DFT results

[DFT-r2SCAN] CaFeIn5 (P4/mmm): shortest Fe–In bond length = 2.77 angstrom, smallest indium–indium separation d_min = 2.98 angstrom, shortest Ca–In bond length = 3.28 angstrom
[DFT-r2SCAN] Cu2FePt (I4/mmm): smallest copper–copper separation d_min = 2.59 angstrom, shortest Fe–Pt bond length = 2.59 angstrom
[r²SCAN+rVV10] Rb2PdSnBr6 (Fm-3m): shortest Pd–Br bond length = 2.63 angstrom, shortest Sn–Br bond length = 2.79 angstrom, shortest Rb–Br bond length = 3.83 angstrom
[DFT-r2SCAN] ScCu3Al2 (P63/mmc): shortest Cu–Al bond length = 2.50 angstrom, shortest Sc–Cu bond length = 2.72 angstrom
[DFT-r2SCAN] Ag5Au2 (C2/c): smallest silver–silver separation d_min = 2.89 angstrom, shortest Ag–Au bond length = 2.89 angstrom
[r²SCAN+rVV10] C17H15BrO3 (P-1): shortest C–H bond length = 1.08 angstrom, shortest C–O bond length = 1.24 angstrom, smallest carbon–carbon separation d_min = 1.36 angstrom, shortest C–Br bond length = 1.90 angstrom
[DFT-r2SCAN] CsF6InPb (Imma): shortest In–F bond length = 2.06 angstrom, shortest Pb–F bond length = 2.39 angstrom, shortest Cs–F bond length = 3.09 angstrom
[DFT-r2SCAN] Au4PtSc5 (P4/mmm): shortest Sc–Pt bond length = 2.86 angstrom, shortest Sc–Au bond length = 2.92 angstrom